We ran r²SCAN on orthorhombic Sc8Co2Ag (space group Imm2, orthorhombic) and found that its Sc 3d electron count per atom (filled states) is 1.9, its centre of gravity of the occupied Sc 3d states with respect to the Fermi energy is -1.20 eV, its Co 3d electron count per atom (filled states) is 7.9, its centre of gravity of the occupied Co 3d states with respect to the Fermi energy is -1.84 eV, its Ag 4d electron count per atom (filled states) is 9.7 and its centre of gravity of the occupied Ag 4d states with respect to the Fermi energy is -5.45 eV.
When orthorhombic AgGaSe2 (space group Pmn2_1, orthorhombic) is calculated with r2SCAN+rVV10, the solar-weighted absorptance of an optically thick sample is 72 %, the visible light transmittance of a 10 nm film is 53 %, the energy width ΔE of the hyperbolic window is 0.00 eV and the mean imaginary dielectric constant ε₂ due to interband transitions at wavelengths of 800 to 2500 nm is 2.4.